Computed values

Within PBE+D3(BJ), SnSiO4 in Cmmm (remark: doubtful: it includes the strain energy of another functional's geometry) is found to have a formation energy per atom of -2.1 eV atom⁻¹.